Computed values

Within HSE, NiAu3InBi [P3m1] is found to have a density of states within about 0.2 eV of the Fermi energy of 0.296 states/eV per atom. Within GGA-PBEsol, MoZrNbN2 [R3m] (on the lattice of HfZrNbN2) is found to have a density of states within about 0.2 eV of the Fermi energy of 0.459 states/eV per atom.